AlC$_2$CuO$_6$ (space group R$\bar{3}$) (biaxial ε$_∥$ = +1.5%, (0001) plane) was studied in r2SCAN, where its theoretical energy gap equals 1.84 eV.

Sc2PBr (space group P4/mmm) was studied in PBEsol, where its cell volume per atom equals 18.0 Å³ per atom.

Within PBE, ClCuINa (space group R3m) (at a pressure of 2 GPa) is found to have a lowest zone-centre optic mode frequency (negative when imaginary) of 60.16 cm^-1 and an average high-frequency dielectric constant of 4.279.

BBe$_2$F$_2$O$_3$Rb (space group R32) (uniaxial strain ∥ [0001]: -3%) was studied in LDA, where its hole effective mass (harmonic mean over directions) equals 2.613 mₑ.